{"compound": "magnesium molybdate (MgMoO4)", "space_group": "I4132, no. 214", "system": "element: O", "method": "r2SCAN-L", "volume dependence of the average ¹⁷O NMR shielding [ppm per %]": -0.50, "greatest oxygen-17 NMR shielding span [ppm]": 432}